{"compound": "amorphous InGaZnO4 with a low mass density of 5.24 g cm⁻³", "system": "O atom (bonded to 1 In, 1 Ga and 1 Zn; 3.68 Å from the defect) at interstitial H (charge -1; as a hydroxyl; nearest metals Zn at 2.5 Å, In at 2.7 Å, Zn at 2.7 Å, Ga at 3.0 Å and Zn at 3.2 Å)", "method": "r²SCAN", "remark": "such values missed their lab check; a learned potential made the glass; metals trap two of the electrons, and in HSE06 such forms are almost never as stable as charge +1; includes a lasting rearrangement of the glass", "¹⁷O QCC (C_Q) [MHz]": 4.93, "quadrupolar asymmetry": 0.41}